Calculations on the (001) surface of YMg8Cu4 in I4/mmm with r2SCAN yield an E_surf of 1.06 J/m2. With r2SCAN, we obtain for a dilute Cu solute in molybdenum nitride Mo₄N₃ in Imm2, No. 44 a Cu solution enthalpy of 1.30 eV, an E_sol(Cu) at the solubility limit of 1.30 eV, a misfit volume of Cu of -1.5 Å^3 and a heat of solution at saturation minus that from the element of 0.00 eV. Calculations on Bi₂₄HfGeO₄₀ in P23, No. 195 with HSEsol yield a computed energy band gap of 3.44 eV. With r2SCAN, we obtain for the cobalt platinum selenide CoPt₁₅Se₁₆ in Fmmm, No. 69 (remark: the magnetic order is undecided) a maximum local magnetic moment of 1.15 Bohr magnetons, a saturation magnetic polarisation Js of 0.02 T and a min(E_non-FM) − EFM of -1 meV per magnetic atom. With the study of adsorption in HSE06 (starting from r2SCAN's structures), we obtain for the (100) face of Tl₂GeO₃ in Cmc2₁, No. 36 an E_ads of OH (HSE06) of 2.04 eV. With DD-r2SCANH with spin-orbit coupling, we obtain for LiAgTiF6 in P-31c a difference between the lowest direct and fundamental band gaps (E_dir − Eg) in DD-r2SCANH of 0.02 eV. Calculations on BiScO4 in Cmmm with r2SCAN+rVV10 yield a net magnetic moment μ of 0.00 μB/atom. With r2SCAN, we obtain for the (001) face of barium strontium cadmium oxide Ba₁₁Sr₄CdO₁₆ in I4/mmm, No. 139 an E_surf of 0.44 J/m2.